First-principles data

Within SevenNet-l3i5 (machine-learned potential), Zr2NbSi2 in P4/mbm is found to have an elastic modulus C44 of 75.06 GPa, a highest Gamma-point phonon wavenumber of the calculated cell of 421.3 cm⁻¹, a Poisson's ratio ν_H in the Hill approximation of 0.299, a v_L (polycrystal) of 6.262 km/s, an isotropic aggregate V_S of 3.352 km/s and a Debye temperature Θ_D from the average sound velocity of 426.1 K.